Computed values

Crystal; Space group; Functional; Remark; Formation energy [eV/atom]
AgPtAu₆; I4/mmm, #139; r2SCAN+rVV10; doubtful: it includes the strain energy of another functional's geometry; -0.01
K3Ag2AuAs2; P2/c; PET-OMat-S (machine-learned potential); -; -0.41
Mg5HgSe3Te3; P3m1; DFT-r2SCAN; doubtful: it includes the strain energy of another functional's geometry; -1.05
Hf2Si3C2Ge3; R3m; DFT-r2SCAN; -; 0.20
Pb₇SnTe₈; Fm3̄m, #225; SOGGA; -; -0.34
TiBrI₂; Ama2, #40; rVV10; doubtful; -1.27
Hf₂NbS₅Te; Cm, #8; r2SCAN+D3(BJ); -; -1.50
Rh₅Al₃; Cmmm, #65; DFT-PBEsol; -; -0.74
Ti3ZrO8; P-42m; DFT-PBEsol; doubtful; -3.17
Na₂CdGeSe₃Te; Cm, #8; MACE-MPA-0 (machine-learned potential); -; -0.64
Sc₅Ir₄Pd; P4/mmm, #123; DFT-PBEsol; -; -1.00
SnInO₄; I4̄m2, #119; LAK; doubtful: it includes the strain energy of another functional's geometry; -1.52